Calculated properties

According to TASK, interstitial H near the interface of HfO2 on In-terminated InP(001) (1.5 Å into the InP from interface 2, the lower cation-terminated (001) face of InP against HfO2, bonded to 1 P at charge +1, bonded to 1 P at charge -1) (remark: one site in one model; one charge is only metastable; a charge may be bound only by the small cell; the same calculation in HSE06 missed its lab check) has an E_t − E_v (+1/0), InP of 1.88 eV.